Calculated properties

Compound & Symmetry & System & Theory & Remark & Substitution energy [eV] \\
\hline
Ca3Ag3P2Bi & P3 & Ge substituting for P (next to 3 Ag and 6 Ca), 1 in 6 & revPBE & doubtful: it includes the strain energy of another functional's geometry & 1.24 \\
GaAlPAs & Pmm2 & Zn(Al) center, substituted fraction x = 1/8 & r2SCAN & - & 1.37 \\